{"formula": "C15 ZrV2", "sg": "Fd-3m", "case": "-1.2% biaxial strain in the (001) plane", "xc": "r2SCAN", "density of states within about 0.2 eV of the Fermi level [states/eV per atom]": 2.051, "energy relative to the unstrained cell [meV/atom]": 0.258, "mean in-plane stress, positive in tension [GPa]": -0.031}
{"formula": "Zr2GeSiO8", "sg": "P3", "case": "+0.75% uniaxial strain along [11-20]", "xc": "rigid-ion Morse (force field)", "volume [Å³/atom]": 25.5}
{"formula": "rhombohedral B2PSb", "sg": "R3m", "xc": "r2SCAN", "volume [Å³/atom]": 14.8}
{"formula": "monoclinic YSc2N3", "sg": "C2/m", "xc": "PET-OMat-S+D3(BJ) (machine-learned potential)", "lowest optical phonon at the zone centre (negative if imaginary) [cm⁻¹]": 145.2}
{"formula": "rhombohedral lithium osmate", "sg": "R-3c", "xc": "PBE", "formation energy [eV/atom]": -1.33}
{"formula": "Ba2AgAuBi2", "sg": "P-6m2", "case": "-2% uniaxial strain along [0001]", "xc": "LDA", "remark": "without LO-TO splitting", "highest zone-center phonon frequency [cm-1]": 137}
{"formula": "monoclinic CoCu3Al5", "sg": "P2/m", "case": "at p = 2 GPa", "xc": "PBEsol", "longest distance from Al to its first shell of neighbours [Å]": 2.918, "change in volume [%]": -1.822}
{"formula": "SnSSe", "sg": "C2/m", "case": "+0.5% uniaxial strain along [010]", "xc": "PBE+D3(BJ)", "longest distance from S to its first shell of neighbours [Å]": 2.617, "mean transverse strain [%]": -0.155}
{"formula": "monoclinic ZrPtSe4", "sg": "P2/c", "case": "-1% biaxial strain parallel to (100)", "xc": "PET-MAD-S 1.6+D3(BJ) (machine-learned potential)", "remark": "without LO-TO splitting", "highest zone-center phonon frequency [cm-1]": 247}
{"formula": "NaAuRe2O8", "sg": "I-4", "xc": "revPBE", "remark": "doubtful: it includes the strain energy of another functional's geometry", "formation energy [eV/atom]": -1.23}
{"formula": "cubic MgZnSc4O8", "sg": "F-43m", "xc": "PBEsol", "hole mass (harmonic mean over directions) [m_e]": 1.067}
{"formula": "cubic Na2InGa", "sg": "F-43m", "xc": "PBEsol+D3(BJ)", "volume [Å³/atom]": 20.6}
{"formula": "SnSiO4", "sg": "Cmmm", "case": "+4.5% shear strain between [001] and [010]", "xc": "PBEsol", "lowest optical phonon at the zone centre (negative if imaginary) [cm⁻¹]": 134.5, "mean electronic relative permittivity": 4.086, "long-wavelength refractive index (mean over directions)": 2.021}
{"formula": "tetragonal LaInSb", "sg": "I41md", "xc": "PBE", "density of states within about 0.2 eV of the Fermi level [states/eV per atom]": 0.443}
{"formula": "hexagonal TaMoN2", "sg": "P-6m2", "xc": "BLYP", "volume [Å³/atom]": 11.0}
{"formula": "rhombohedral Co3InO6", "sg": "R3", "xc": "WC", "remark": "doubtful", "mean electron effective mass [m_e]": 4.02}
{"formula": "MoNbS4", "sg": "P-6m2", "xc": "rVV10", "density of states within about 0.2 eV of the Fermi level [states/eV per atom]": 0.487, "shear modulus (Hill average) [GPa]": 28.30, "Young's modulus (Hill average) [GPa]": 72.58, "elastic constant C11 [GPa]": 183.0, "elastic constant C12 [GPa]": 59.58, "elastic constant C13 [GPa]": 11.66}
{"formula": "monoclinic LaYTa2O8", "sg": "P2", "case": "+1.6% biaxial strain parallel to (001)", "xc": "SevenNet-l3i5 (machine-learned potential)", "energy relative to the unstrained cell [meV/atom]": 3.939, "mean in-plane stress, positive in tension [GPa]": 2.850}
{"formula": "tetragonal Mo2B", "sg": "I4/mcm", "case": "+2% biaxial strain in the (001) plane, other dimensions held", "xc": "WC", "density of states within about 0.2 eV of the Fermi level [states/eV per atom]": 0.772}
{"formula": "Ta2TiVC4", "sg": "P2/m", "case": "+2% biaxial strain in the (010) plane, other dimensions held", "xc": "PBEsol", "density of states within about 0.2 eV of the Fermi level [states/eV per atom]": 0.408, "energy relative to the unstrained cell [meV/atom]": 17.88, "mean in-plane stress, positive in tension [GPa]": 13.95}
{"formula": "monoclinic Si6Ge3CSn2", "sg": "Cm", "case": "-0.75% biaxial strain parallel to (001)", "xc": "PET-MAD-S 1.6 (machine-learned potential)", "energy relative to the unstrained cell [meV/atom]": 1.233, "mean in-plane stress, positive in tension [GPa]": -1.230}
{"formula": "tetragonal Ba2AlSbO6", "sg": "P4/mmm", "xc": "MACE-MPA-0 (machine-learned potential)", "lowest optical phonon at the zone centre (negative if imaginary) [cm⁻¹]": 104.0}
{"formula": "rhombohedral AuCrS2", "sg": "R-3m", "xc": "MACE-MPA-0 (machine-learned potential)", "remark": "not the ground state", "elastic constant C11 [GPa]": 102.3, "elastic constant C12 [GPa]": 72.35, "elastic constant C13 [GPa]": 73.61, "elastic constant C33 [GPa]": 98.82, "elastic constant C44 [GPa]": -94.64}
{"formula": "monoclinic Na4VFe3O8", "sg": "C2/m", "xc": "PBE+U", "formation energy [eV/atom]": -1.95}